* Cu (space group R3̄m): PBEsol (remark: without LO-TO splitting) ω_max(Γ) 235 cm^-1
* alpha-PbO2-type SnO₂: r2SCAN (remark: without LO-TO splitting) ω_max(Γ) 744 cm^-1 [measured: SnO2 (rutile, P42/mnm): highest zone-centre phonon 777 cm⁻¹ (single crystal, B2g mode)]
* Hf1 Pd2 Pt1 (space group I4/mmm): MACE-MPA-0 (machine-learned potential) (remark: without LO-TO splitting) ω_max(Γ) 168 cm^-1
* As1 B1 Cd3 O3 (space group P6₃/mmc): SevenNet-l3i5 (machine-learned potential) (remark: without LO-TO splitting) ω_max(Γ) 1153 cm^-1
* F6 Fe1 Sr1 (space group R3̄): CHGNet 0.3.0 (machine-learned potential) (remark: without LO-TO splitting) ω_max(Γ) 458 cm^-1
* Ga3 In1 O8 Zn2 (space group R3̄m): r2SCAN+D3(BJ)-ATM (remark: without LO-TO splitting) ω_max(Γ) 680 cm^-1
* Ca2 Mg1 O3 (space group Immm), pressurized to 4.5 GPa: PBEsol (remark: without LO-TO splitting) ω_max(Γ) 485 cm^-1
* In1 Lu1 Mg2 Y2 (space group P3̄m1), +1.5% (0001) biaxial strain, out-of-plane dimension fixed: PBEsol (remark: without LO-TO splitting) ω_max(Γ) 238 cm^-1
* Bi1 Ca4 I1 Se2 (space group I4/mmm), constrained to the Ca₄BiTe₂I lattice: r2SCAN (remark: without LO-TO splitting) ω_max(Γ) 183 cm^-1
* Rb2Mg2PSb (space group P4mm): r2SCAN (remark: without LO-TO splitting) ω_max(Γ) 300 cm^-1
* Cd5 Mg2 S1 Te6 (space group R3m), +2.4% biaxial strain parallel to (0001): PET-MAD-S 1.6 (machine-learned potential) (remark: without LO-TO splitting) ω_max(Γ) 355 cm^-1
* Ba3NiO4 (space group I4/mmm): HSE06 (remark: without LO-TO splitting) ω_max(Γ) 597 cm^-1
* NbMoN (space group P4/nmm), +2% biaxial strain in the (001) plane: PBEsol (remark: without LO-TO splitting) ω_max(Γ) 604 cm^-1
* c-Zr₃N₄ (space group I4̄3d), +1% biaxial strain parallel to (110): r2SCAN (remark: without LO-TO splitting) ω_max(Γ) 673 cm^-1
* Au1 Ba1 Cd3 (space group I4mm): r2SCAN (remark: without LO-TO splitting) ω_max(Γ) 126 cm^-1
* Cd3 Mg2 Se6 Zn1 (space group C222): r2SCAN (remark: without LO-TO splitting) ω_max(Γ) 297 cm^-1